DFT results

## GaIn₂BN₄ (space group P3m1, trigonal)
GGA-PBEsol results
density: 6.329 g/cm³
mean distance to the nearest neighbour: 1.847 Å
lattice constant a: 3.222 Å
lattice constant c: 10.69 Å
mean distance from the In site to its 4 nearest neighbours: 2.096 Å

## YCo₄B₄ (space group P4₂/nmc, tetragonal)
GGA-PBE results
largest spin moment on one atom: 0.000 μB

## ordered MoSe₁.₅Te₀.₅ (space group P3m1, trigonal), -2.4% uniaxial deformation along [11-20]
PBE+D3(BJ) results
volume: 20.4 Å³/atom

## ordered Mg₀.₅Cd₀.₅Cl₂, freestanding sheet, -2% in-plane uniaxial strain perpendicular to the shortest lattice vector
GGA-PBEsol results
theoretical band gap: 4.32 eV